Computed values

When Mg2MnNb2O8 in C2/c (at 300 K) is calculated with r2SCAN+U, the lattice thermal conductivity is 4.8 W/(m K), the isotopically pure lattice thermal conductivity is 4.8 W/(m K), the lattice thermal conductivity in 100 nm grains is 3.6 W/(m K), the lattice thermal diffusivity is 1.8 mm²/s, the isochoric heat capacity is 2.73 MJ/(m³ K) and the heat capacity weighted anharmonic linewidth percent of frequency is 1.8.